r2SCAN meta-GGA predicts that rhombohedral ordered AlP₀.₄As₀.₂Sb₀.₄ (R3m, rhombohedral) (-3% (0001) biaxial strain, out-of-plane dimension fixed) has a lowest ω_opt(Γ) (< 0 if imaginary) of 40.74 cm^-1.
PET-OMAD-S (machine-learned potential) predicts that tetragonal ordered Si₀.₁₂₅Ge₀.₈₇₅ (P4̄m2, tetragonal) ([110] axis strained uniaxially by -2%) has a lowest ω_opt(Γ) (< 0 if imaginary) of 66.34 cm^-1.